{"formula": "the fourth intermediate in the aqueous oxidation of the Ge-Si bond of GeH(OH)2-SiH3 (a cluster model of SiGe) by H2O2", "case": "3 further explicit waters, etchant at 1 mol/L, multistep oxidation; at this point: with the bond broken and nothing in its place", "xc": "ωB97M-V/SMD//B3LYP-D4", "intrinsic atomic orbital (IAO) charge on the Ge center [e]": 0.49, "IAO charge q(Si) of the leaving atom [e]": 1.03}
{"formula": "second intermediate in the aqueous oxidation of the Ge-Si bond of GeHF2-SiH3 (a cluster model of SiGe) by HO2⁻", "case": "3 further explicit waters, etchant at 1 mol/L, multistep oxidation; at this point: with the bond broken and nothing in its place", "xc": "ωB97M-V/SMD//B3LYP-D4", "intrinsic atomic orbital (IAO) charge on the Ge center [e]": 0.58, "IAO charge q(Si) of the leaving atom [e]": 1.01}
{"formula": "second intermediate in the aqueous oxidation of the Ge-Si bond of Ge(SiH3)(OH)2-SiH3 (a cluster model of SiGe) by H2O2 with NH3", "case": "3 further explicit waters, etchant at 1 mol/L, its parts already together, multistep oxidation; at this point: with the bond broken and nothing in its place", "xc": "ωB97M-V/SMD//B3LYP-D4", "intrinsic atomic orbital (IAO) charge on the Ge center [e]": 0.36, "IAO charge q(Si) of the leaving atom [e]": 1.01}
{"formula": "the second transition state in the aqueous cleavage of the Ge-H bond of GeH(GeH3)2-H (a cluster model of germanium) by OH⁻", "case": "1 further explicit water, etchant at 1 mol/L, direct path with no adduct; at this point: H transfer", "xc": "ωB97M-V/SMD//B3LYP-D4", "intrinsic atomic orbital (IAO) charge on the Ge center [e]": 0.58, "IAO charge q(H) of the leaving atom [e]": -0.45}